DFT results

platinum gallium chromium oxide PtGaCrO6 [P4_2nm]; r2SCAN meta-GGA; vibrational free energy (50 K): 76 meV/atom; vibrational free energy (100 K): 76 meV/atom; vibrational free energy (200 K): 69 meV/atom; vibrational free energy (298 K): 57 meV/atom; vibrational free energy (600 K): -16 meV/atom; vibrational free energy (1000 K): -166 meV/atom
scandium silver germanide ScAgGe [P-62m]; r2SCAN meta-GGA; vibrational free energy (50 K): 28 meV/atom; vibrational free energy (100 K): 24 meV/atom; vibrational free energy (200 K): 4 meV/atom; vibrational free energy (298 K): -27 meV/atom; vibrational free energy (600 K): -165 meV/atom; vibrational free energy (1000 K): -408 meV/atom
MoAl5 intermetallic [P6_322]; r2SCAN meta-GGA; vibrational free energy (50 K): 49 meV/atom; vibrational free energy (100 K): 48 meV/atom; vibrational free energy (200 K): 38 meV/atom; vibrational free energy (298 K): 19 meV/atom; vibrational free energy (600 K): -78 meV/atom; vibrational free energy (1000 K): -264 meV/atom
BaMgSn intermetallic [Pnma]; r2SCAN meta-GGA; vibrational free energy (50 K): 21 meV/atom; vibrational free energy (100 K): 14 meV/atom; vibrational free energy (200 K): -13 meV/atom; vibrational free energy (298 K): -52 meV/atom; vibrational free energy (600 K): -214 meV/atom; vibrational free energy (1000 K): -490 meV/atom